First-principles data

compound, theory, remark, result
hexagonal MoTe2 (0001)/hexagonal MoS2 (0001) stack, r²SCAN+rVV10, -, work of separation 0.306 J/m²; shortest distance across 3.64 Å; interface dipole -0.121 eV
hexagonal InGaO3 (11-20)/cubic Ge (110) stack, r²SCAN+rVV10, -, work of separation 1.41 J/m²; shortest distance across 1.84 Å; interface dipole -0.839 eV
cubic SrZrO3 (100)/monoclinic HfSe3 (001) stack, r²SCAN+rVV10, -, work of separation 0.400 J/m²; shortest distance across 3.17 Å; interface dipole 0.189 eV
tetragonal SrHBr (001)/monoclinic Li3TaO4 (001) stack, r²SCAN+rVV10, -, work of separation 0.389 J/m²; shortest distance across 2.69 Å; interface dipole 0.910 eV
W (110) [Im-3m]/cubic PrHg (110) stack, r²SCAN+rVV10, -, work of separation 2.98 J/m²; shortest distance across 2.86 Å; contact potential 1.64 eV
cubic Al (100)/hexagonal YInO3 (10-10) stack, r²SCAN+rVV10, this method failed a lab check: work of separation, work of separation 1.68 J/m²
cubic TiN (100)/tetragonal K2PtCl4 (001) stack, r²SCAN+rVV10, this method failed a lab check: work of separation, work of separation 0.278 J/m²
R-3m Ba3As2O8(0001) on R-3m Bi2Te3(0001), r²SCAN+rVV10, -, work of separation 0.238 J/m²; shortest distance across 3.53 Å; interface dipole -0.442 eV
Fm-3m Pt(100) on Pnma SrHfO3(010), r²SCAN+rVV10, this method failed a lab check: work of separation, work of separation 2.01 J/m²
rhombohedral RbHoO2 (0001)/orthorhombic SrGd2O4 (100) stack, r²SCAN+rVV10, -, work of separation 1.01 J/m²; shortest distance across 2.66 Å; interface dipole -2.61 eV
Fm-3m Xe(100) on Fm-3m SnTe(100), r²SCAN+rVV10, -, work of separation 0.163 J/m²; shortest distance across 4.37 Å; interface dipole -0.133 eV
P63/mmc Tm(0001) on Im-3m W(110), r²SCAN+rVV10, -, work of separation 3.76 J/m²; shortest distance across 2.81 Å; contact potential -1.65 eV
trigonal Ta2N (10-10)/orthorhombic Co2Si (001) stack, r²SCAN+rVV10, -, work of separation 3.89 J/m²; shortest distance across 1.91 Å; contact potential -0.569 eV
cubic YH2 (111)/cubic Cu (111) stack, r²SCAN+rVV10, -, work of separation 2.10 J/m²; shortest distance across 1.80 Å; contact potential -2.06 eV
P212121 KAs(001) on P-3m1 MgBr2(0001), r²SCAN+rVV10, -, work of separation 0.164 J/m²; shortest distance across 3.26 Å; interface dipole -0.255 eV
P21/m Ir4Si5(001) on P6/mmm HfB2(10-11), r²SCAN+rVV10, -, work of separation 3.46 J/m²; shortest distance across 1.97 Å; contact potential 0.694 eV